Computed values

r2SCAN meta-GGA run on BiHf/SiO2 stack (remark: a learned potential made the glass) finished: effective workfunction Φ_eff = 4.160 eV, metal work function after separation from the dielectric = 4.262 eV, work per unit area to separate the interface without relaxation = 0.121 J m-2
r2SCAN meta-GGA run on crystalline Zr3NbC4/ZrO2 stack, with 2 interfacial O atoms per nm² (remark: a learned potential made the glass; this method failed its lab check) finished: effective workfunction Φ_eff = 3.367 eV
r2SCAN meta-GGA run on crystalline ScTiN2/ZrO2 stack, with 2 interfacial O atoms per nm² (remark: a learned potential made the glass; this method failed its lab check) finished: effective workfunction Φ_eff = 4.201 eV
r2SCAN meta-GGA run on crystalline Au3W on amorphous Al2O3 with 2 O/nm² between them (remark: a learned potential made the glass; this method failed its lab check) finished: effective workfunction Φ_eff = 5.217 eV
r2SCAN meta-GGA run on crystalline WN on amorphous HfO2 with 2 O/nm² between them (remark: a learned potential made the glass; this method failed its lab check) finished: effective workfunction Φ_eff = 4.349 eV
r2SCAN meta-GGA run on NbOs/SiO2 stack (remark: a learned potential made the glass) finished: effective workfunction Φ_eff = 3.768 eV, metal work function after separation from the dielectric = 3.874 eV
r2SCAN meta-GGA run on Re3Ir/SiO2 stack (remark: a learned potential made the glass) finished: effective workfunction Φ_eff = 4.479 eV, metal work function after separation from the dielectric = 4.674 eV, work per unit area to separate the interface without relaxation = 1.189 J m-2
r2SCAN meta-GGA run on Nb3Be/Al2O3 stack (remark: a learned potential made the glass; this method failed a lab check: effective work function on HfO₂) finished: effective workfunction Φ_eff = 3.865 eV
r2SCAN meta-GGA run on crystalline OsW/ZrO2 stack, with 4.5 interfacial O atoms per nm² (remark: a learned potential made the glass; this method failed its lab check) finished: effective workfunction Φ_eff = 4.401 eV
r2SCAN meta-GGA run on crystalline Hf3MoC4/ZrO2 stack, with 4.5 interfacial O atoms per nm² (remark: a learned potential made the glass; this method failed its lab check) finished: effective workfunction Φ_eff = 3.531 eV
r2SCAN meta-GGA run on Pt3Lu on amorphous ZrO2 (remark: a learned potential made the glass; this method failed a lab check: effective work function on HfO₂) finished: effective workfunction Φ_eff = 4.590 eV
r2SCAN meta-GGA run on CoSi/ZrO2 stack (remark: a learned potential made the glass; this method failed a lab check: effective work function on HfO₂) finished: effective workfunction Φ_eff = 4.110 eV
r2SCAN meta-GGA run on V/SiO2 stack (remark: a learned potential made the glass) finished: effective workfunction Φ_eff = 3.928 eV, metal work function after separation from the dielectric = 3.874 eV, work per unit area to separate the interface without relaxation = 2.863 J m-2
r2SCAN meta-GGA run on CoIr/SiO2 stack (remark: a learned potential made the glass) finished: effective workfunction Φ_eff = 4.775 eV, metal work function after separation from the dielectric = 4.953 eV, work per unit area to separate the interface without relaxation = 0.878 J m-2
r2SCAN meta-GGA run on Ru/Al2O3 stack (remark: a learned potential made the glass; this method failed a lab check: effective work function on HfO₂) finished: effective workfunction Φ_eff = 4.544 eV
r2SCAN meta-GGA run on crystalline Ta3ZrN4/HfO2 stack, with 4.5 interfacial O atoms per nm² (remark: a learned potential made the glass; this method failed its lab check) finished: effective workfunction Φ_eff = 4.403 eV